Calculated properties

formula  space group  case  functional  remark  result
Ni5Hf  F-43m, no. 216  platinum incorporated on the nickel sublattice (Pt_Ni) (6-fold site), on 1 of 20 sublattice sites  BLYP  doubtful  density of states within about 0.4 eV of the Fermi level 1.080 states/eV per atom
HfTi2N3  I4/mmm  -  optB88-vdW  -  density of states within about 0.4 eV of the Fermi level 0.391 states/eV per atom
ZrHfCo4Si2Ge2  Amm2, no. 38  -  WC  -  density of states within about 0.4 eV of the Fermi level 0.647 states/eV per atom; energy of mixing from Co4HfZrSi4 and Co4HfZrGe4 in the Cmmm structure 0.73 meV/atom
R8 Ge  R-3  Mn substituting for Ge (site 1 of 2), under +2.4% of biaxial strain in the (0001) plane, 12.5% Mn  PBE  -  density of states within about 0.4 eV of the Fermi level 0.455 states/eV per atom; spin polarisation near the Fermi level -21.86 %; net spin moment of the cell 0.586 μB; largest spin moment on one atom 0.621 μB
ordered In0.5Ga0.5Sb  R3m, no. 160  tellurium incorporated on the antimony sublattice (Te_Sb) (next to 4 In), 6.25% Te-doped  r2SCAN  doubtful  density of states within about 0.4 eV of the Fermi level 0.109 states/eV per atom
Pt3PdSi4  Amm2, no. 38  cobalt incorporated on the platinum sublattice (Co_Pt) (site 2 of 2), 16.7% Co-doped  WC  -  density of states within about 0.4 eV of the Fermi level 0.153 states/eV per atom
HfNbS4  P2/m  -  LDA  -  density of states within about 0.4 eV of the Fermi level 0.385 states/eV per atom
Ni2PdPtGe4  Pm, no. 6  -  SCAN  -  density of states within about 0.4 eV of the Fermi level 0.281 states/eV per atom
InGaAsSb  R3m, no. 160  -  rev-vdW-DF2  -  density of states within about 0.4 eV of the Fermi level 0.131 states/eV per atom
TiZr2N3  Immm, no. 71  oxygen incorporated on the nitrogen sublattice (O_N) (site 1 of 2), 6.67% O-doped  RPBE  -  density of states within about 0.4 eV of the Fermi level 0.389 states/eV per atom
Si4GeC3  P-43m  -  RPBE  doubtful  density of states within about 0.4 eV of the Fermi level 0.097 states/eV per atom
Au2Pt2ZrLu  Cm, no. 8  -  PBEsol  -  density of states within about 0.4 eV of the Fermi level 0.378 states/eV per atom
TiZrHfN3  Imm2, no. 44  neutral nitrogen vacancy (V_N) (site 3 of 3), calculated in a cell of 30 atoms  PBE  -  density of states within about 0.4 eV of the Fermi level 0.399 states/eV per atom
SnMg3  P6_3/mmc, no. 194  neutral magnesium self-interstitial (Mg_i), calculated in a cell of 24 atoms  LDA  -  density of states within about 0.4 eV of the Fermi level 0.367 states/eV per atom
InAsSb2Se2Te4  Imm2, no. 44  -  PBE  -  density of states within about 0.4 eV of the Fermi level 0.537 states/eV per atom
Si7C  P-43m, no. 215  -  revTPSS  -  density of states within about 0.4 eV of the Fermi level 0.091 states/eV per atom
ZnRuFeGe  I4/mmm, no. 139  -  PBEsol  -  density of states within about 0.4 eV of the Fermi level 0.883 states/eV per atom; spin polarisation near the Fermi level -58.48 %; largest spin moment on one atom 1.581 μB
AlTi2C MAX phase  P6_3/mmc, no. 194  germanium incorporated on the aluminum sublattice (Ge_Al), 12.5% Ge-doped  r2SCAN  -  density of states within about 0.4 eV of the Fermi level 0.353 states/eV per atom
α-Ta5Si3  I4/mcm, no. 140  niobium incorporated on the tantalum sublattice (Nb_Ta) (4-fold site), 10% Nb-doped  LDA  -  density of states within about 0.4 eV of the Fermi level 0.372 states/eV per atom
MoTaCN  P3m1, no. 156  -  PBEsol  -  density of states within about 0.4 eV of the Fermi level 0.329 states/eV per atom
Cu2CaSi2  I4/mmm, no. 139  -  PBEsol  -  density of states within about 0.4 eV of the Fermi level 0.320 states/eV per atom
MoTiSSe3  P3m1, no. 156  -  LDA  -  density of states within about 0.4 eV of the Fermi level 0.278 states/eV per atom
fcc Al  -  -  PBEsol  -  density of states within about 0.4 eV of the Fermi level 0.409 states/eV per atom
ZrTiO2  P321  -  PBE  -  density of states within about 0.4 eV of the Fermi level 0.172 states/eV per atom
MgZr3Si4  Imm2  -  WC  -  density of states within about 0.4 eV of the Fermi level 0.375 states/eV per atom
MoTiS2Se2  P3m1, no. 156  neutral fluorine interstitial (F_i), calculated in a cell of 24 atoms  r²SCAN+D3(BJ)  -  density of states within about 0.4 eV of the Fermi level 0.212 states/eV per atom
CrVCSi  R3m, no. 160  tantalum incorporated on the vanadium sublattice (Ta_V), 14.3% Ta-doped  optB88-vdW  -  density of states within about 0.4 eV of the Fermi level 0.823 states/eV per atom; spin polarisation near the Fermi level 2.06 %; net spin moment of the cell 4.893 μB; largest spin moment on one atom 1.672 μB
Pd  Fm-3m, no. 225  -  PBE  doubtful  density of states within about 0.4 eV of the Fermi level 1.676 states/eV per atom
WTaSe4  P-6m2, no. 187  chlorine incorporated on the selenium sublattice (Cl_Se) (next to 3 W), (0001)-oriented, in-plane biaxial strain of +0.5%, 1 of 16 sites doped  PBE+D3(BJ)  -  density of states within about 0.4 eV of the Fermi level 0.382 states/eV per atom
FeTi2P2Cl2  P1  -  LDA  doubtful: a missing or small moment may come from starting with too little spin, or none  density of states within about 0.4 eV of the Fermi level 0.744 states/eV per atom
Ti3HfBe4Si4  P2/m, no. 10  -  PBEsol  -  density of states within about 0.4 eV of the Fermi level 0.279 states/eV per atom
Al2Rh  Fm-3m, no. 225  silicon incorporated on the aluminum sublattice (Si_Al), on 1 of 16 sublattice sites  revTPSS  -  density of states within about 0.4 eV of the Fermi level 0.422 states/eV per atom